Computed values

| crystal | symmetry | system | method | remark | result |
|---|---|---|---|---|---|
| Al$_2$B$_4$N$_5$As | R3, no. 146 | Cd-for-Al substitution (Cd$_\text{Al}$) (site 2 of 2), 1 out of 8 | PBEsol+D3(BJ) | - | net spin moment of the cell 0.983 μB; largest spin moment on one atom 0.141 μB |
| scheelite lutetium orthovanadate | - | Sr-for-Lu substitution (Sr$_\text{Lu}$), 1 out of 4 | r²SCAN | doubtful | net spin moment of the cell 1 μB |
| Cd$_3$Zn$_5$Se$_4$Te$_4$ | R3m, no. 160 | Br-for-Se substitution (Br$_\text{Se}$) (site 2 of 4), with 25% bromine | PBEsol+U | doubtful | net spin moment of the cell 0.134 μB; largest spin moment on one atom 0.029 μB |
| Ru$_2$Co$_2$PtAl$_5$ | P4mm, no. 99 | neutral Co-site vacancy (V$_\text{Co}$) (14-fold site), supercell size: 40 atoms | BEEF-vdW | doubtful | net spin moment of the cell 0.900 μB; largest spin moment on one atom 0.483 μB |
| La$_2$Se$_2$HF | P$\bar{6}$m2, no. 187 | Ti-for-La substitution (Ti$_\text{La}$) (next to 3 H), 1 out of 8 | mTASK | - | net spin moment of the cell 1 μB; largest spin moment on one atom 1.077 μB |
| orthorhombic copper germanate | - | Te-for-Ge substitution (Te$_\text{Ge}$), 1 out of 6 | rVV10 | not the ground state | net spin moment of the cell 5.999 μB; largest spin moment on one atom 0.640 μB |
| thortveitite-type lutetium pyrosilicate | - | Li-for-Si substitution (Li$_\text{Si}$), 1 out of 6 | r2SCAN+D3(BJ) | - | net spin moment of the cell 3 μB; largest spin moment on one atom 0.717 μB |
| Ga$_8$As$_7$Sb | Pm, no. 6 | Fe-for-Ga substitution (Fe$_\text{Ga}$) (site 3 of 8), 1 out of 16 | GGA-PBEsol | doubtful: the moment doesn't fit the electron count, so bands are partly filled on this k-mesh | net spin moment of the cell 3.887 μB; largest spin moment on one atom 2.967 μB |
| Al$_6$PAs$_4$Sb | Pm, no. 6 | neutral Al-site vacancy (V$_\text{Al}$) (next to 3 As and 1 Sb), supercell size: 24 atoms | TPSS | doubtful | net spin moment of the cell 0.012 μB; largest spin moment on one atom 0.003 μB |
| germanium disulfide (GeS$_2$) | Fdd2, no. 43 | Bi-for-Ge substitution (Bi$_\text{Ge}$) (site 1 of 2), 1 out of 12 | N12 | - | net spin moment of the cell 1 μB; largest spin moment on one atom 0.203 μB |
| KNa$_2$SbCl$_6$ | R3, no. 146 | neutral Cl-site vacancy (V$_\text{Cl}$) (4-fold site), supercell size: 30 atoms | LDA | - | net spin moment of the cell 1 μB; largest spin moment on one atom 0.703 μB |
| BaLa2PdO5 | P4/mbm | Fe substituting for Pd, 1 in 4 | PBEsol+SOC | - | net spin moment of the cell 2.005 μB; largest spin moment on one atom 1.917 μB; largest orbital moment on one atom, in size 0.219 μB |
| Ru$_3$Rh | P$\bar{6}$m2, no. 187 | Co-for-Rh substitution (Co$_\text{Rh}$) (site 2 of 2), with 11.1% cobalt | HSE | doubtful | net spin moment of the cell 0.745 μB |
| RbAlS$_2$ | C2, no. 5 | Zn-for-Al substitution (Zn$_\text{Al}$) (site 1 of 2), with 12.5% zinc | WC | - | net spin moment of the cell 0.985 μB; largest spin moment on one atom 0.150 μB |
| chromium dinitride (CrN$_2$) | P6$_3$/mmc, no. 194 | neutral N-site vacancy (V$_\text{N}$), supercell size: 54 atoms | r²SCAN | - | net spin moment of the cell 1 μB; largest spin moment on one atom 0.401 μB |
| YScO3 | Pnma | Cr substituting for Sc, 1 in 8 | r²SCAN | - | net spin moment of the cell 3 μB; largest spin moment on one atom 2.560 μB |